Calculated properties

Calculations on Pb substituting for Ru in Ru2B3 (P63/mmc) (1 in 16) with r2SCAN+SOC yield a density of states within about 0.4 eV of the Fermi energy of 0.263 states/eV per atom.